Simulation summary

formula, space group, system, functional, remark, result
amorphous In-Ga-Zn-O (In:Ga:Zn = 5:1:6), -, "In atom (bonded to 6 O at 2.08 to 2.29 Å), defect-free, quenched sample 3", r2SCAN with semicore states, "such values missed their lab check, which had only other elements; a learned potential made the glass; the sign means little, as η is near 1", indium-115 quadrupolar coupling C_Q -199 MHz
"rearranged form of hydroxylated hexagonal La2O3(0001), with OH, after replacing 5.0 OH per nm² by Br", -, "removal of one surface atom as LaBr3(g), 1.20 nm² cell", rev-vdW-DF2//r2SCAN+rVV10, "not checked against measurements; a rebuilt layer, which a real surface needn't reach; an upper bound", "ΔE_removal at the most favorable site found, with any ligands drawn from the surface 5.50 eV"
CH3 adsorbate on the Al/Rh-terminated RhAl(110) facet, -, -, detailed balance with unit sticking on optB88-vdW//rev-vdW-DF2, the same calculation in rev-vdW-DF2 missed its lab check on binding energies, log10(k_des/s⁻¹) at 200 °C -2.2; log10(k_des/s⁻¹) at 300 °C 1.0; log10(k_des/s⁻¹) at 400 °C 3.3
Al-doped HfO2/SiO2/Si(001), -, Si atom (bonded to 1 O at 1.64 Å and 3 Si at 2.35 to 2.39 Å; 0.6 Å into the Si from the Si/SiO2 interface at the channel's upper face) in a stack, hybrid DFT (HSE06), one small model of the interface, ground-state intrinsic atomic orbital (IAO) charge on the silicon atom 0.59 e
gas-phase dissociative electron attachment e⁻ + Zn(OtBu)2 → Zn(OtBu)⁻ + OtBu, -, -, ωB97M-V//ωB97X-D3(BJ), not checked against measurements, thermodynamic energy threshold E_thr at 0 K 1.99 eV
first intermediate in the aqueous cleavage of the Si-O bond of SiF3-OSi(CH3)3 (a cluster model of a silylated oxide or low-k film) by acid hydrolysis with H3O⁺, -, "3 further explicit waters, etchant at 1 mol/L, associative path; at this point: adduct", B3LYP-D4/C-PCM, -, silicon–oxygen separation along the bond to the leaving group 1.628 angstrom
amorphous In-Ga-Zn-O (In:Ga:Zn = 1:1:4), -, "Ga atom (bonded to 4 O; 3.79 Å from the defect) at an O vacancy (charge 0; the missing O was bonded to 1 In, 1 Ga and 2 Zn; nearest metals Ga at 1.6 Å, Zn at 1.7 Å, In at 2.4 Å, Zn at 2.6 Å and Zn at 3.3 Å)", DFT (r2SCAN), not checked against measurements; a learned potential made the glass; with the core hole its sign may differ, "initial-state ΔBE(Ga 1s) vs. the Ga mean in the defect-free film 0.37 eV; Ga 1s binding energy shift without final-state effects, relative to the same atom in the absence of the defect -0.03 eV"
Pt(111) with 3.7 O per nm² on its terrace, -, "etch step *PtO + *O → PtO2(g) (the Pt is an adatom, and takes O from the terrace), 1.07 nm² cell", r2SCAN+rVV10, not checked against measurements; a structure isn't fully relaxed, "E(adsorbed product, lowest form found) − E(reactant state) -0.66 eV"
bilayer of a-HfO2 on top of a-InGaZnO4, -, O atom (bonded to 3 Ga at 1.86 to 1.93 Å; 4.7 Å into the amorphous InGaZnO4 from the interface) in a stack, hybrid DFT (HSE06), one small model of the interface, ground-state intrinsic atomic orbital (IAO) charge on the oxygen atom -0.77 e
β-Si3N4(10-10) with 4.5 NH2 and 4.5 NH per nm², -, "reaction NH2* + H2S → SH* + NH3 (surface group's replacement), 1.32 nm² cell", ωB97M-V//r2SCAN+rVV10, not checked against measurements, "energy barrier measured from an intermediate 0.91 eV; apparent activation energy (TS relative to the separated reactants) 0.52 eV; E_a,rev (from adsorbed products) 0.63 eV; effective energy barrier including the desorption step (largest climb from any state to any later state) 0.91 eV"
amorphous SiO2 with 4.1 OH per nm², -, "RuO4 adsorbed on a full inhibitor layer of 1,2,4-triazole (bound by triazole + OH* → C2H2N3* + H2O; 3.4 per nm²), less one molecule per cell,, 1.45 nm² cell", transition-state theory on HSE06-D3(BJ)//r2SCAN+rVV10, not checked against measurements; one patch of a glass that a learned potential made; the slab has a lower form; with estimated vibrations, Arrhenius activation energy for molecular desorption (250 °C) 0.43 eV; log10 of the molecular desorption rate constant in s⁻¹ at 150 °C 10.2; log10 of the molecular desorption rate constant in s⁻¹ at 250 °C 11.2; log10 of the molecular desorption rate constant in s⁻¹ at 350 °C 11.9
amorphous In-Ga-Zn oxide (In:Ga:Zn = 2:1:1), -, "O atom (bonded to 2 In and 1 Ga; 2.63 Å from the defect) at an O vacancy holding one H (charge +1; as H on metal; the missing O was bonded to 3 In and 1 Zn; nearest metals In at 1.9 Å, In at 2.2 Å, In at 2.3 Å, Ga at 3.5 Å and Zn at 3.5 Å)", DFT (r2SCAN), "not checked against measurements; a learned potential made the glass; includes a lasting rearrangement of the glass; without the cell's charged background, about 0.2 eV higher per unit of positive charge; with the core hole its sign may differ", "initial-state ΔBE(O 1s) vs. the O mean in the defect-free film -0.19 eV; O 1s binding energy shift without final-state effects, relative to the same atom in the absence of the defect -0.01 eV"
amorphous HfO2 surface with an OH density of 6.7 nm⁻², -, "HfCl4 adsorbed on a full inhibitor layer of aniline (bound by aniline + OH* → C6H6N* + H2O; 4.2 per nm²), less one molecule per cell,, 1.19 nm² cell", HSE06-D3(BJ)//r2SCAN+rVV10, not checked against measurements; it binds more strongly between the inhibitors; one patch of a glass that a learned potential made, molecular adsorption energy (negative if bound) -0.97 eV
Al(CH3)3 adsorbed on Al-terminated θ-CuAl2(001), -, -, detailed balance with unit sticking on optB88-vdW//rev-vdW-DF2, the same calculation in rev-vdW-DF2 missed its lab check on binding energies, log10(k_des/s⁻¹) at 200 °C 6.9; log10(k_des/s⁻¹) at 300 °C 8.7; log10(k_des/s⁻¹) at 400 °C 9.9
CH3OH(ads) on Rh(211), -, -, detailed balance with unit sticking on rev-vdW-DF2, this method missed its lab check on binding energies, log10(k_des/s⁻¹) at 200 °C 7.8; log10(k_des/s⁻¹) at 300 °C 9.1; log10(k_des/s⁻¹) at 400 °C 10.0
wurtzite ZnO, -, "C substituting for O, charge -1, spin 1/2, about C1 symmetry, nucleus: O with 4 Zn at 1.96 to 2.04 Å, 3.19 Å from the atom with the most spin", r2SCAN on HSE06 geometries, in a test radical the isotropic part was over 25% off the all-electron value, isotropic hyperfine parameter a for ¹⁷O -26.2 MHz; uniaxial hyperfine constant b of the oxygen-17 nucleus (A∥ = a + 2b) -6.43 MHz
the gas-phase reaction HfCl4 + Si(OH)(CH3)(OSiH3)2 → Hf(OSi(CH3)(OSiH3)2)Cl3 + HCl, -, second reactant: a molecular model of a silanol beside a methyl; surface modeled: a low-k organosilicate, transition-state theory with Eckart tunneling on r2SCAN-D4//ωB97X-D3(BJ), "not checked against measurements; another of the model's groups binds in the highest saddle, which may lie too low; overstated, as the saddle lies below the reactants", log10(k_∞/cm³ molecule⁻¹ s⁻¹) at 100 °C -13.2; log10(k_∞/cm³ molecule⁻¹ s⁻¹) at 200 °C -13.9; log10(k_∞/cm³ molecule⁻¹ s⁻¹) at 300 °C -14.3; log10(k_∞/cm³ molecule⁻¹ s⁻¹) at 400 °C -14.6
wurtzite GaN, -, "nitrogen–gallium divacancy (Vac_N–Vac_Ga), charge +1, spin 1/2, about C1 symmetry", PBEsol on HSE06 geometries, -, spin population summed over all Ga atoms 0.01 electrons; spin population summed over all N atoms 0.99 electrons
amorphous InGaZnO4 with a low mass density of 5.24 g cm⁻³, -, "O atom (bonded to 1 In, 1 Ga and 1 Zn; 2.86 Å from the defect) at an O vacancy holding one H (charge -1; as H on metal; the missing O was bonded to 2 Ga and 1 Zn; nearest metals Ga at 1.7 Å, Ga at 1.8 Å, Zn at 3.1 Å, Zn at 3.3 Å and In at 3.4 Å)", HSE06 on r2SCAN geometries, "such values missed their lab check; a learned potential made the glass; metals trap two of the electrons, and in HSE06 such forms are almost never as stable as charge +1", C_Q(¹⁷O) 5.22 MHz
gas-phase dissociative ionization e⁻ + BMe(OMe) → BMe + OCH3⁺ (rearranged) + 2 e⁻, -, -, ωB97M-V//ωB97X-D3(BJ), not checked against measurements, thermodynamic energy threshold E_thr at 0 K 11.71 eV
H adatom on Mo(110) precovered with 11.4 H atoms per nm², -, 1.75 nm² cell, r2SCAN+rVV10//rev-vdW-DF2, the same calculation in rev-vdW-DF2 missed its lab check on clean surfaces, ΔE_f (vs. H2(g)) -0.84 eV
PdBaSb2, Cmcm, "r2SCAN structure, axes a < c < b", r2SCAN+SOC + Boltzmann transport with a constant mean free path, "not checked against measurements; without dispersion, so weakly bound layers or chains may lie too far apart", "transverse orbital magnetoresistance ratio averaged over three axes for field times mean free path of 100 T nm 3.0 %; transverse orbital magnetoresistance ratio averaged over three axes for field times mean free path of 1000 T nm 62 %; longitudinal orbital magnetoresistance Δρ/ρ at Bℓ = 100 T nm, averaged over three axes 1.3 %; longitudinal orbital magnetoresistance Δρ/ρ at Bℓ = 1000 T nm, averaged over three axes 22 %"
N_O in a-SiO2 between platinum electrodes with (111) surfaces, -, "1.3 Å from the electrode's outer plane at interface 1, at a site bonded to 2 Pt + 1 Si, 9.9×10¹³ per cm²", hybrid DFT (HSE06), one site in one model; run without spin, ΔN_Bader of the electrode due to the defect (positive for electrons gained) 0.02; Bader charge on N -1.25 e
amorphous Al2O3 on ZnO(11-20), -, Al atom (bonded to 5 O at 1.80 to 2.03 Å; 1.0 Å into the amorphous Al2O3 from the interface) in a stack, r2SCAN ΔSCF on HSE06 geometries, atoms' shifts narrowly missed their lab check; one small model of the interface; the frozen core made Al's shifts 12% off in test molecules, core-level shift (CLS) of Al 2p from its mean binding energy at interior sites of the amorphous Al2O3 -0.29 eV
neighbouring S vacancies within a single S atomic plane of free-standing monolayer 1T-SnS2, -, -, r2SCAN+rVV10+SOC, the same atoms are lower as another defect; such values missed their lab check, trap level E_t − E_v (+/0) 1.22 eV; trap depth E_c − E_t (+/0) 0.73 eV; vacuum-aligned ε(+1/0) -5.89 eV; trap level E_t − E_v (0/-) 2.11 eV; trap depth E_c − E_t (0/-) -0.16 eV; vacuum-aligned ε(0/-1) -5.00 eV
Ir(111) with a quarter monolayer of O adsorbed at fcc hollows in a (2×2) pattern, -, "surface Ir atom (bonded to 9 Ir, and to Cl of the adsorbate; 1.2 Å below the adsorbate-free surface's top heavy atom; one of 2 alike) beside reacted SiHCl3 (split into Cl2Si (on Ir and O), H (on O) and Cl (on Ir)), coverage 0.98 per nm²", PBEsol ΔSCF on r2SCAN+rVV10 geometries, "its lab check passed, but had no case like this; other products may be lower", Fermi-referenced Ir 4f7/2 XPS binding energy calibrated to a single measured peak 60.53 eV; Ir 4f7/2 BE shift from the substrate signal -0.28 eV
phosphosilicate glass with one P to eight Si (modelled as Si32P4O74), -, "reaction Si-O + HCl → Si-Cl + H-O of one molecule with one Si-O bond, at one 1.63 Å bond picked for a low product, with the attacked Si bonded to 4 O, and the leaving O to 2 Si at an angle of 137° to the bond", r2SCAN on r2SCAN+rVV10 geometries, "barely checked against measurements; the glass is a bond-switching model; probably about 0.2 eV too low, to judge by coupled cluster on molecules; the starting state may be no true minimum", activation energy relative to the molecule's lowest-energy state next to the bond 2.63 eV
one Xe atom on pristine 2D SiO2 (freestanding hexagonal bilayer), -, -, r2SCAN+rVV10, r2SCAN+rVV10 missed its lab check on the few such cases measured, "energy at the top of the permeation barrier, measured from the gas-phase level 3.13 eV; E_ad at the equilibrium physisorption distance (negative means bound) -0.156 eV; energy at the in-pore minimum relative to the free gas 0.87 eV; permeation barrier height E(TS) − E(physisorbed) 3.29 eV; E(highest point of passage) − E(well inside the opening) 2.26 eV"
SiClN(CH3)2* dissociation to SiN(CH3)2* + Cl* on Ni-terminated δ-Ni2Si(100) (cell axes ordered b < a < c), -, -, rev-vdW-DF2, not checked against measurements, reaction energy at infinite separation of the adsorbed species 0.09 eV
reaction Ru(cymene)(chd)* → Ru(cyclo[C(CH(CH3)2)CHCHC(CH2)CHCH])(chd)* + H* on Ru(0001) precovered with 3.8 NH per nm², -, "1.59 nm² cell, chd: 1,3-cyclohexadiene, cymene: p-cymene", RPBE//rev-vdW-DF2, any barrier to entering the layer is left out, transition-state energy referenced to the vapour-phase reactant 2.33 eV
β-Ga2O3, -, "Na substituting for Ga, charge -1, spin 1/2, on the Ga site with 6 O at a mean 2.00 Å, about C1 symmetry, nucleus: Ga with 4 O at 1.81 to 1.90 Å, 1.9 Å from the atom with the most spin", hybrid DFT (HSE06), the isotropic part lacks core polarization, isotropic hyperfine parameter a(⁶⁹Ga) -80.3 MHz; dipolar hyperfine coupling T(⁶⁹Ga) (A∥ = A_iso + 2T) -1.87 MHz
the reaction SiHOH* → OH* + SiH* on W(110), -, -, harmonic transition-state theory on optB88-vdW//rev-vdW-DF2, the same calculation in rev-vdW-DF2 missed its lab check on barriers, "log10 of the forward rate coefficient in s⁻¹ at 200 °C 5.2; log10 of the forward rate coefficient in s⁻¹ at 300 °C 6.4; log10 of the forward rate coefficient in s⁻¹ at 400 °C 7.3; log10(k_rev/s⁻¹) at 300 °C, per site at unit coverages 5.0"